Simulation summary

DD-r2SCAN gives Be on Si's site in α-quartz SiO2 (P3221) (net spin 1 μB at charge +1 and 0 μB at charge 0) (remark: the same atoms are lower as another defect; the spin is unsure; such values missed their lab check) a vertical emission energy for radiative capture of an electron by the defect in charge state +1 of 6.49 eV, a vertical photoionization energy for electron emission from charge state 0 of 9.86 eV, a vertical transition energy for radiative hole capture, initial charge state 0 of 0.72 eV and a vertical photoionisation energy for hole release from charge state +1 of 4.09 eV.